DFT results

crystal & symmetry & case & method & remark & result \\
\hline
CoFe5(11-20) & P-3m1 & 5.9 Å film & r2SCAN & - & density of states within about 0.2 eV of the Fermi energy 0.740 states/eV per atom; spin polarization around the Fermi energy -61.79 %; maximum local spin moment 2.997 μB \\
Mo2Pd3 & - & (001)-oriented slab, about 10 Å thick ({100} on the underlying cubic axes), with Ag for the outermost Pd & OFR2 & - & density of states within about 0.2 eV of the Fermi energy 1.007 states/eV per atom \\
CoHf2Sn & P21/m & - & r2SCAN & - & density of states within about 0.2 eV of the Fermi energy 0.701 states/eV per atom \\
AlGa2Ru3 & - & (010)-oriented slab, about 13 Å thick ({110} on the underlying cubic axes), with In for the outermost Ga & HISS & - & density of states within about 0.2 eV of the Fermi energy 0.637 states/eV per atom \\
BiMg8(100) & I4/mmm & 9.7 Å film & r²SCAN+SOC & - & density of states within about 0.2 eV of the Fermi energy 0.430 states/eV per atom \\
BiScZr & - & (001)-oriented slab, about 8 Å thick (on the ordered crystal's own axes), with Hf for the outermost Sc & PBEsol & - & density of states within about 0.2 eV of the Fermi energy 1.119 states/eV per atom \\
PPdSr(11-20) & P-6m2 & 10.2 Å film & LDA & - & density of states within about 0.2 eV of the Fermi energy 0.580 states/eV per atom \\
Au2CuTa(110) & P4/mmm & 4.1 Å film & HSE06 & - & density of states within about 0.2 eV of the Fermi energy 0.575 states/eV per atom \\
AuGaZr(001) & Pnma & 11.8 Å film & HSE06 & - & density of states within about 0.2 eV of the Fermi energy 0.630 states/eV per atom \\
Au3Sb2 & - & (0001)-oriented slab, about 8 Å thick & PBEsol & - & density of states within about 0.2 eV of the Fermi energy 0.445 states/eV per atom \\
anti-CdCl2-type diyttrium carbide & - & - & PBEsol & doubtful: the average over energy may be far from the value at the Fermi level itself, and can even change the other way & density of states within about 0.2 eV of the Fermi energy 0.930 states/eV per atom \\
Mo2Nb(001) & I4/mmm & 19.1 Å film & HSE06 & - & density of states within about 0.2 eV of the Fermi energy 0.795 states/eV per atom \\
Co4CuTi5 & P4/mmm & - & r2SCAN & - & density of states within about 0.2 eV of the Fermi energy 0.643 states/eV per atom; spin polarization around the Fermi energy 41.78 %; maximum local spin moment 1.453 μB \\
MgYGe & I4/mmm & (001) surface, 15.1 Å film & WC & - & density of states within about 0.2 eV of the Fermi energy 0.304 states/eV per atom \\
AgBi2CuIn2(110) & F222 & 4.8 Å film & BEEF-vdW & - & density of states within about 0.2 eV of the Fermi energy 0.251 states/eV per atom \\
Bi2MgZr6(10-10) & P-62m & 13.5 Å film & r2SCAN & - & density of states within about 0.2 eV of the Fermi energy 0.931 states/eV per atom \\
α-titanium(10-11) & - & 15.4 Å film & PBEsol & - & density of states within about 0.2 eV of the Fermi energy 1.487 states/eV per atom \\
Al6Co3Ni2Rh(001) & C2/m & 6.1 Å film & PBEsol & - & density of states within about 0.2 eV of the Fermi energy 0.572 states/eV per atom; maximum local spin moment 0.026 μB \\
Au8Ga2Sb(110) & C2/m & 7.5 Å film & r2SCAN & doubtful & density of states within about 0.2 eV of the Fermi energy 0.252 states/eV per atom \\
AlPd5Zn4(110) & P4/mmm & 4.4 Å film & PBEsol & - & density of states within about 0.2 eV of the Fermi energy 0.416 states/eV per atom \\
Sc5AsTe5 & C2/m & (100) surface, 6.0 Å film & r2SCAN & - & density of states within about 0.2 eV of the Fermi energy 0.595 states/eV per atom \\
TiVSnS6 & R3 & sheet, 2 layers & r²SCAN+D3(BJ) & - & density of states within about 0.2 eV of the Fermi energy 0.322 states/eV per atom \\
Ru2CoCuAl2 & P4/mmm & - & r2SCAN & - & density of states within about 0.2 eV of the Fermi energy 1.005 states/eV per atom \\
Ca4In2O(001) & I41/amd & 20.5 Å film & vdW-DF-cx & - & density of states within about 0.2 eV of the Fermi energy 0.635 states/eV per atom \\